Simulation summary

HSE06-D3(BJ)//r²SCAN+rVV10 gives the reaction O-H* + TaCl5 → O-TaCl4* + HCl at a full inhibitor layer of (dimethylamino)trimethylsilane (bound by SiMe3(NMe2) + H* → SiC3H9* + C2H7N; 2.8 per nm²) on OH-terminated amorphous SiO2 (4.1 OH nm⁻²) (slab cell with a surface area of 1.45 nm²) (remark: not checked against measurements; one patch of a glass that a learned potential made; the slab has a lower form) a transition-state level, with the zero of energy at the separated reactants of 1.61 eV, an activation energy Ea referenced to the adsorbed state of 2.30 eV, a ΔETS, inhibited minus uninhibited surface, each at its best site of 2.06 eV, a ΔE_rxn (separated reactants → adsorbed products) of 0.29 eV and a ΔE_rxn (separated reactants → separated products) of 0.52 eV.